Task: estimate the optPBE-vdW result for a neutral vacancy on the C sublattice (next to 4 Nb and 2 V) in NbVC in C2/m, no. 12 (36-atom simulation cell, with respect to the elemental phases) (remark: doubtful: it includes the strain energy of another functional's geometry).
Answer: E_form 2.43 eV

Q: What does PET-OMAD-S (machine-learned potential) give for a neutral vacancy on the Te sublattice in a sheet of SnTeS4 (36-atom simulation cell, with respect to the elemental phases)?
A: The E_form is 3.86 eV.

Task: estimate the DFT-HSE06 result for a neutral Te-on-Cd antisite (site 5 of 6) in Cd6HgTe7 in R3m (42-atom cell, from the pure elements).
Answer: E_form 2.58 eV

Task: estimate the PET-MAD-S 1.6 (machine-learned potential) result for a neutral In-on-P antisite defect (site 3 of 4) in In7P4Sb3 in P1, no. 1 (28-atom simulation cell, with respect to the elemental phases).
Answer: E_form 2.04 eV

Task: estimate the DFT-HSE06 result for a neutral Sn-on-Si antisite defect in Y3Rh9Sn3Si2 in P-62m, no. 189 (34-atom simulation cell, with respect to the elemental phases) (remark: doubtful: it includes the strain energy of another functional's geometry).
Answer: E_form 1.75 eV

Q: What does DFT-PBEsol give for a neutral Ga vacancy (9-fold site) in Sr2IrGa2 in C2/m (30-atom cell, from the pure elements)?
A: The E_form is 1.33 eV.

Task: estimate the SCAN+rVV10 result for a neutral Ga-on-In antisite (next to 2 As and 2 Sb) in In2Ga3AsSb4 in Imm2 (30-atom cell, from the pure elements) (remark: doubtful: it includes the strain energy of another functional's geometry).
Answer: E_form 0.08 eV

Task: estimate the WC result for a neutral Hg vacancy (site 3 of 3) in Cd4Hg3Te7 in P1 (28-atom cell, from the pure elements).
Answer: E_form 1.96 eV

Q: What does PET-OMat-S (machine-learned potential) give for a neutral vacancy on the Zr sublattice (site 1 of 2) in Zr3WN6 in Cmc2_1, no. 36 (40-atom simulation cell, with respect to the elemental phases)?
A: The E_form is 11.78 eV.

Task: estimate the DFT-PBEsol result for a neutral Au-on-Zn antisite defect in Sr2Au3ZnGa4 in P-4m2, no. 115 (40-atom simulation cell, with respect to the elemental phases).
Answer: E_form -0.55 eV

Task: estimate the r²SCAN+D3(BJ)-ATM result for a neutral vacancy on the S sublattice in Sc2InS4 in I4_1/amd, no. 141 (28-atom simulation cell, with respect to the elemental phases).
Answer: E_form 3.07 eV

Q: What does HSE06+D3(BJ) give for a neutral vacancy on the S sublattice (site 4 of 6) in ordered Hf0.6Zr0.4S1.2Te0.8 in P1, no. 1 (30-atom simulation cell, with respect to the elemental phases) (remark: doubtful: it includes the strain energy of another functional's geometry)?
A: The E_form is 4.52 eV.

Task: estimate the DFT-PBEsol result for a neutral Ga self-interstitial in ordered In2.5Ga0.5N2As in Cm, no. 8 (24-atom simulation cell, with respect to the elemental phases) (remark: doubtful: it relaxed to a cell whose proportions differ from the given one's by over 8%).
Answer: E_form 2.24 eV

Task: estimate the DFT-PBEsol result for a neutral Ge-on-Si antisite defect (site 1 of 3) in GeSi5 in P2/c, no. 13 (Ge-rich case, periodic cell with 48 atoms).
Answer: E_form 0.03 eV

Task: estimate the DFT (LDA) result for a neutral vacancy on the Te sublattice (site 2 of 4) in HfSnS2Te2 in P3m1, no. 156 (36-atom simulation cell, with respect to the elemental phases) (remark: doubtful: it includes the strain energy of another functional's geometry).
Answer: E_form 2.74 eV

Task: estimate the DFT-r2SCAN result for a neutral vacancy on the Ag sublattice (16-fold site) in SrAg5 in F-43m, no. 216 (Ag-rich case, periodic cell with 24 atoms).
Answer: E_form 0.56 eV

Q: What does DFT-PBEsol give for a neutral vacancy on the Ti sublattice in ordered Hf0.5Ti0.25Zr0.25O2 in I-4, no. 82 (48-atom simulation cell, with respect to the elemental phases)?
A: The E_form is 15.41 eV.

Q: What does PET-MAD-S 1.6 (machine-learned potential) give for a neutral vacancy on the W sublattice (site 2 of 4) in TaW4S9Te in R3m, no. 160 (45-atom simulation cell, with respect to the elemental phases) (remark: doubtful: it includes the strain energy of another functional's geometry)?
A: The E_form is 5.43 eV.

Task: estimate the DFT-r2SCAN result for a neutral Cu vacancy in LaCu2Sb2S2O4 in I4/mmm (44-atom cell, from the pure elements) (remark: doubtful: it includes the strain energy of another functional's geometry).
Answer: E_form 1.04 eV

Q: What does SevenNet-0+D3(BJ) (machine-learned potential) give for a neutral Cd vacancy (next to 4 S) in Cd3S2Te in P3m1 (24-atom cell, from the pure elements)?
A: The E_form is 2.84 eV.

Q: What does DFT-PBEsol give for a neutral Pd vacancy (site 3 of 4) in V2Pd9Bi in P4/mmm (24-atom cell, from the pure elements)?
A: The E_form is 2.04 eV.

Task: estimate the PET-MAD-S 1.6 (machine-learned potential) result for a neutral vacancy on the W sublattice (next to 4 Ga and 6 Si) in W2GaSi3 in P4mm, no. 99 (24-atom simulation cell, with respect to the elemental phases).
Answer: E_form 2.89 eV

Q: What does SevenNet-0 (machine-learned potential) give for a neutral Al vacancy (site 1 of 5) in ZnGa3Al12 in P4/mmm (32-atom cell, from the pure elements)?
A: The E_form is 0.45 eV.

Q: What does vdW-DF3-opt2 give for a neutral Bi interstitial in TaBi6O12 in R-3 (38-atom cell, from the pure elements) (remark: doubtful: it includes the strain energy of another functional's geometry)?
A: The E_form is 1.27 eV.